{"compound": "InGaZnO₄ quenched into the amorphous state at 3 K ps⁻¹", "system": "In atom (neighbours O at 2.05, 2.09, 2.18, 2.21 and 2.30 Å; nearest metal In at 3.32 Å; 5.6 Å from the defect) at an O vacancy (charge +1; the missing O was bonded to 2 In and 1 Zn; nearest metals In at 2.0 Å, In at 2.1 Å, Zn at 2.1 Å, Ga at 2.9 Å and Zn at 3.4 Å)", "method": "HSE06 on r²SCAN geometries", "remark": "a learned potential made the glass; this form is never the stable one in HSE06", "net s spin on the atom (in its PAW sphere) [electrons]": 0.005, "net p spin on the atom (in its PAW sphere) [electrons]": 0.003, "net d spin on the atom (in its PAW sphere) [electrons]": 0.001}
{"compound": "amorphous Ga-Zn oxide (Ga:Zn = 1:1)", "system": "Ga atom (neighbours O at 1.82, 1.83, 1.88 and 1.88 Å; nearest metal Ga at 3.01 Å; 4.22 Å from the defect) at an O vacancy (charge +1; the missing O was bonded to 2 Ga and 2 Zn; nearest metals Ga at 1.9 Å, Zn at 1.9 Å, Zn at 2.5 Å, Zn at 3.0 Å and Ga at 3.1 Å)", "method": "LAK on r²SCAN geometries", "remark": "a learned potential made the glass; this form is never the stable one in HSE06", "net s spin on the atom (in its PAW sphere) [electrons]": 0.004, "net p spin on the atom (in its PAW sphere) [electrons]": 0.005, "net d spin on the atom (in its PAW sphere) [electrons]": 0.002}
{"compound": "amorphous In-Ga-Zn oxide (In:Ga:Zn = 2:3:1)", "system": "In atom (neighbours O at 2.05, 2.09, 2.17, 2.22 and 2.23 Å; nearest metal Ga at 3.08 Å; 4.29 Å from the defect) at an O vacancy (charge +1; the missing O was bonded to 2 Ga and 1 Zn; nearest metals Ga at 1.8 Å, Ga at 1.8 Å, Zn at 2.7 Å, Ga at 3.5 Å and Zn at 3.5 Å)", "method": "LAK on r²SCAN geometries", "remark": "a learned potential made the glass; this form is never the stable one in HSE06", "net s spin on the atom (in its PAW sphere) [electrons]": -0.002, "net p spin on the atom (in its PAW sphere) [electrons]": -0.002, "net d spin on the atom (in its PAW sphere) [electrons]": 0.000}
{"compound": "amorphous oxide with a metal composition of In:Ga:Zn = 1:3:2", "system": "Ga atom (neighbours O at 1.82, 1.87 and 1.90 Å; H at 1.73 Å; nearest metal Ga at 2.59 Å; 1.63 Å from the defect) at an O vacancy holding one H (charge 0; as H on metal; the missing O was bonded to 2 Ga and 1 Zn; nearest metals Ga at 1.6 Å, Ga at 1.9 Å, Zn at 2.2 Å, Ga at 3.2 Å and Ga at 3.3 Å)", "method": "DFT-r2SCAN", "remark": "a learned potential made the glass; this form is never the stable one in HSE06", "net s spin on the atom (in its PAW sphere) [electrons]": 0.008, "net p spin on the atom (in its PAW sphere) [electrons]": 0.027, "net d spin on the atom (in its PAW sphere) [electrons]": 0.023}
{"compound": "amorphous indium-gallium oxide (3:1 In:Ga)", "system": "H atom (neighbours Ga at 1.66 Å (which has 3 O), In at 1.96 Å (5 O); nearest O at 2.71 and 2.72 Å) at an O vacancy holding one H (charge 0; as H on metal; the missing O was bonded to 2 In and 2 Ga; nearest metals Ga at 2.0 Å, In at 2.3 Å, Ga at 2.4 Å, In at 2.4 Å and Ga at 3.4 Å)", "method": "DFT-r2SCAN", "remark": "a learned potential made the glass; it may ionize in a larger cell; this form is never the stable one in HSE06", "net s spin on the atom (in its PAW sphere) [electrons]": 0.001}
{"compound": "amorphous gallium-zinc oxide (5:1 Ga:Zn)", "system": "O atom (neighbours Ga at 1.89 Å (which has 4 O), Ga at 1.90 Å (4 O), Ga at 2.10 Å (4 O); 3.03 Å from the defect) at an O vacancy (charge +1; the missing O was bonded to 3 Ga; nearest metals Ga at 1.5 Å, Ga at 1.9 Å, Ga at 2.2 Å, Ga at 3.2 Å and Ga at 3.6 Å)", "method": "LAK on r²SCAN geometries", "remark": "a learned potential made the glass; this form is never the stable one in HSE06", "net s spin on the atom (in its PAW sphere) [electrons]": 0.009, "net p spin on the atom (in its PAW sphere) [electrons]": 0.061}
{"compound": "amorphous oxide with a metal composition of In:Ga:Zn = 5:1:6", "system": "In atom (neighbours O at 2.05, 2.05 and 2.13 Å; nearest metal Zn at 3.32 Å; 1.98 Å from the defect) with the most spin in its sphere at an O vacancy (charge +1; the missing O was bonded to 2 In and 2 Zn; nearest metals In at 2.0 Å, Zn at 2.1 Å, In at 2.2 Å, Zn at 2.6 Å and Ga at 3.6 Å)", "method": "DFT-r2SCAN", "remark": "a learned potential made the glass; this form is never the stable one in HSE06", "net s spin on the atom (in its PAW sphere) [electrons]": 0.128, "net p spin on the atom (in its PAW sphere) [electrons]": 0.108, "net d spin on the atom (in its PAW sphere) [electrons]": -0.002}
{"compound": "amorphous oxide with a metal composition of In:Ga:Zn = 1:1:2", "system": "In atom (neighbours O at 2.03, 2.06, 2.13 and 2.14 Å; nearest metal Zn at 3.12 Å; 2.73 Å from the defect) at an O vacancy (charge +1; the missing O was bonded to 3 In and 1 Zn; nearest metals Zn at 1.9 Å, In at 2.1 Å, In at 2.4 Å, In at 2.7 Å and Zn at 3.6 Å)", "method": "DFT-r2SCAN", "remark": "a learned potential made the glass; it may ionize in a larger cell; this form is never the stable one in HSE06", "net s spin on the atom (in its PAW sphere) [electrons]": 0.005, "net p spin on the atom (in its PAW sphere) [electrons]": -0.001, "net d spin on the atom (in its PAW sphere) [electrons]": 0.001}
{"compound": "amorphous oxide with a metal composition of In:Ga:Zn = 3:1:2", "system": "O atom (neighbours Zn at 2.00 Å (which has 4 O), Zn at 2.05 Å (4 O), In at 2.11 Å (5 O), In at 2.20 Å (5 O); 2.52 Å from the defect) at interstitial H (charge 0; as H on metal; nearest metals Zn at 1.9 Å, In at 2.1 Å, In at 2.4 Å, Zn at 2.8 Å and In at 3.3 Å)", "method": "DFT-r2SCAN", "remark": "a learned potential made the glass; the structure isn't a minimum in HSE06; this form is never the stable one in HSE06", "net s spin on the atom (in its PAW sphere) [electrons]": 0.003, "net p spin on the atom (in its PAW sphere) [electrons]": 0.093}
{"compound": "amorphous oxide with a metal composition of In:Ga:Zn = 2:1:1", "system": "O atom (neighbours Ga at 1.88 Å (which has 5 O), Zn at 2.06 Å (4 O), Zn at 2.07 Å (4 O), In at 2.21 Å (6 O); H at 2.21 Å; 2.21 Å from the defect) at interstitial H (charge 0; as H on metal; nearest metals Zn at 1.8 Å, Zn at 1.9 Å, In at 2.0 Å, Zn at 2.4 Å and Ga at 3.2 Å)", "method": "DFT-r2SCAN", "remark": "a learned potential made the glass; this form is never the stable one in HSE06", "net s spin on the atom (in its PAW sphere) [electrons]": 0.006, "net p spin on the atom (in its PAW sphere) [electrons]": 0.093}
{"compound": "amorphous oxide with a metal composition of In:Ga:Zn = 1:4:1", "system": "In atom (neighbours O at 2.03, 2.09, 2.10, 2.19 and 2.28 Å; nearest metal Zn at 3.12 Å; 4.41 Å from the defect) at an O vacancy holding two H (charge +1; as H2; the missing O was bonded to 3 Ga; nearest metals Ga at 1.9 Å, Ga at 2.4 Å, Ga at 2.8 Å, Ga at 3.0 Å and Ga at 3.2 Å)", "method": "LAK on r²SCAN geometries", "remark": "a learned potential made the glass; this form is never the stable one in HSE06", "net s spin on the atom (in its PAW sphere) [electrons]": 0.003, "net p spin on the atom (in its PAW sphere) [electrons]": 0.002, "net d spin on the atom (in its PAW sphere) [electrons]": 0.001}
{"compound": "amorphous Ga2O3", "system": "Ga atom (neighbours O at 1.83, 1.89, 1.93, 2.02 and 2.07 Å; nearest metal Ga at 2.90 Å; 5.22 Å from the defect) at an O vacancy (charge +1; the missing O was bonded to 3 Ga; nearest metals Ga at 1.9 Å, Ga at 2.3 Å, Ga at 2.5 Å, Ga at 2.7 Å and Ga at 2.9 Å)", "method": "DFT-r2SCAN", "remark": "a learned potential made the glass; the structure isn't a minimum in HSE06; this form is never the stable one in HSE06", "net s spin on the atom (in its PAW sphere) [electrons]": 0.003, "net p spin on the atom (in its PAW sphere) [electrons]": 0.001, "net d spin on the atom (in its PAW sphere) [electrons]": 0.001}
{"compound": "amorphous indium-zinc oxide (2:1 In:Zn)", "system": "In atom (neighbours O at 2.06, 2.07, 2.10, 2.10 and 2.33 Å; H at 2.29 Å; nearest metal Zn at 3.19 Å; 2.17 Å from the defect) at an O vacancy holding two H (charge +1; as two H on metals; the missing O was bonded to 3 In and 1 Zn; nearest metals In at 2.2 Å, In at 2.2 Å, In at 2.5 Å, Zn at 2.6 Å and In at 3.3 Å)", "method": "HSE06 on r²SCAN geometries", "remark": "a learned potential made the glass; the structure isn't a minimum in HSE06; this form is never the stable one in HSE06", "net s spin on the atom (in its PAW sphere) [electrons]": -0.004, "net p spin on the atom (in its PAW sphere) [electrons]": -0.002, "net d spin on the atom (in its PAW sphere) [electrons]": 0.008}
{"compound": "amorphous gallium-zinc oxide (1:5 Ga:Zn)", "system": "Zn atom (neighbours O at 1.92, 2.01, 2.04 and 2.05 Å; nearest metal Ga at 2.81 Å; 2.71 Å from the defect) at an O vacancy holding one H (charge 0; as H on metal; the missing O was bonded to 1 Ga and 2 Zn; nearest metals Zn at 1.8 Å, Zn at 2.1 Å, Zn at 2.7 Å, Zn at 2.8 Å and Ga at 2.8 Å)", "method": "DFT-r2SCAN", "remark": "a learned potential made the glass; the structure isn't a minimum in HSE06; this form is never the stable one in HSE06", "net s spin on the atom (in its PAW sphere) [electrons]": 0.002, "net p spin on the atom (in its PAW sphere) [electrons]": 0.001, "net d spin on the atom (in its PAW sphere) [electrons]": 0.003}
{"compound": "amorphous In2O3", "system": "In atom (neighbours O at 2.09, 2.11, 2.16, 2.17 and 2.24 Å; nearest metal In at 3.06 Å; 2.25 Å from the defect) at an O vacancy (charge +1; the missing O was bonded to 4 In; nearest metals In at 2.0 Å, In at 2.3 Å, In at 2.4 Å, In at 2.8 Å and In at 4.0 Å)", "method": "DFT-r2SCAN", "remark": "a learned potential made the glass; it may ionize in a larger cell; this form is never the stable one in HSE06", "net s spin on the atom (in its PAW sphere) [electrons]": 0.009, "net p spin on the atom (in its PAW sphere) [electrons]": 0.014, "net d spin on the atom (in its PAW sphere) [electrons]": 0.010}
{"compound": "amorphous oxide with a metal composition of In:Ga:Zn = 3:2:1", "system": "O atom (neighbours Ga at 1.87 Å (which has 5 O), Ga at 2.00 Å (5 O), In at 2.25 Å (6 O); 2.87 Å from the defect) at an O vacancy holding one H (charge 0; as H on metal; the missing O was bonded to 1 In, 1 Ga and 1 Zn; nearest metals Ga at 1.9 Å, In at 2.0 Å, Zn at 2.3 Å, In at 2.8 Å and Ga at 3.0 Å)", "method": "HSE06 on r²SCAN geometries", "remark": "a learned potential made the glass; it may ionize in a larger cell; this form is never the stable one in HSE06", "net s spin on the atom (in its PAW sphere) [electrons]": 0.005, "net p spin on the atom (in its PAW sphere) [electrons]": 0.032}
{"compound": "amorphous In-Ga-Zn oxide (In:Ga:Zn = 1:2:1)", "system": "O atom (neighbours Ga at 1.88 Å (which has 4 O), Ga at 1.92 Å (5 O), Zn at 2.21 Å (5 O), In at 2.31 Å (5 O); 2.72 Å from the defect) at an O vacancy holding two H (charge +1; as H2; the missing O was bonded to 2 In, 1 Ga and 1 Zn; nearest metals Zn at 2.3 Å, In at 2.3 Å, In at 2.5 Å, Ga at 2.5 Å and In at 3.3 Å)", "method": "LAK on r²SCAN geometries", "remark": "a learned potential made the glass; this form is never the stable one in HSE06", "net s spin on the atom (in its PAW sphere) [electrons]": 0.007, "net p spin on the atom (in its PAW sphere) [electrons]": 0.047}
{"compound": "amorphous oxide with a metal composition of In:Ga:Zn = 2:1:2", "system": "O atom (neighbours Zn at 1.96 Å (which has 3 O), In at 2.16 Å (6 O), In at 2.16 Å (5 O), In at 2.31 Å (6 O); 3.15 Å from the defect) at an O vacancy (charge +1; the missing O was bonded to 1 In and 3 Zn; nearest metals Zn at 1.5 Å, Zn at 2.1 Å, In at 2.5 Å, Zn at 3.5 Å and Ga at 3.6 Å)", "method": "LAK on r²SCAN geometries", "remark": "a learned potential made the glass; it may ionize in a larger cell; this form is never the stable one in HSE06", "net s spin on the atom (in its PAW sphere) [electrons]": 0.003, "net p spin on the atom (in its PAW sphere) [electrons]": 0.029}
{"compound": "amorphous indium-gallium oxide (1:5 In:Ga)", "system": "Ga atom (neighbours O at 1.81, 1.85, 1.85 and 1.94 Å; H at 2.18 Å; nearest metal Ga at 2.73 Å; 2.18 Å from the defect) at interstitial H (charge 0; as H on metal; nearest metals Ga at 2.2 Å, Ga at 2.9 Å, In at 3.1 Å, Ga at 3.3 Å and Ga at 3.3 Å)", "method": "HSE06 on r²SCAN geometries", "remark": "a learned potential made the glass; the structure isn't a minimum in HSE06; this form is never the stable one in HSE06", "net s spin on the atom (in its PAW sphere) [electrons]": -0.006, "net p spin on the atom (in its PAW sphere) [electrons]": 0.001, "net d spin on the atom (in its PAW sphere) [electrons]": 0.013}
{"compound": "amorphous oxide with a metal composition of In:Ga:Zn = 1:3:6", "system": "In atom (neighbours O at 2.07, 2.12, 2.15, 2.30 and 2.34 Å; H at 2.05 Å; nearest metal Zn at 3.04 Å; 2.05 Å from the defect) at an O vacancy holding one H (charge 0; as H on metal; the missing O was bonded to 1 In, 1 Ga and 2 Zn; nearest metals Zn at 1.7 Å, Zn at 1.9 Å, Ga at 2.2 Å, In at 2.3 Å and Zn at 2.8 Å)", "method": "HSE06 on r²SCAN geometries", "remark": "a learned potential made the glass; it may ionize in a larger cell; this form is never the stable one in HSE06", "net s spin on the atom (in its PAW sphere) [electrons]": 0.007, "net p spin on the atom (in its PAW sphere) [electrons]": 0.006, "net d spin on the atom (in its PAW sphere) [electrons]": 0.004}
{"compound": "amorphous In-Ga-Zn oxide (In:Ga:Zn = 4:1:1)", "system": "Zn atom (neighbours O at 1.91, 1.94, 2.05 and 2.08 Å; H at 1.99 Å; nearest metal In at 2.99 Å; 1.99 Å from the defect) at interstitial H (charge 0; as H on metal; nearest metals Zn at 2.0 Å, In at 2.2 Å, Zn at 2.6 Å, In at 2.8 Å and In at 3.1 Å)", "method": "HSE06 on r²SCAN geometries", "remark": "a learned potential made the glass; the structure isn't a minimum in HSE06; this form is never the stable one in HSE06", "net s spin on the atom (in its PAW sphere) [electrons]": -0.010, "net p spin on the atom (in its PAW sphere) [electrons]": -0.005, "net d spin on the atom (in its PAW sphere) [electrons]": 0.028}